Simulation summary

[RPBE] Cd grain-boundary diffusion in fcc Cu along the Σ5 (210)[001] symmetric tilt boundary (remark: the same calculation in r2SCAN missed its lab check; may depend on the cell's width): Cd interstitial(cy) energy relative to the Cd ground-state configuration there = 0.31 eV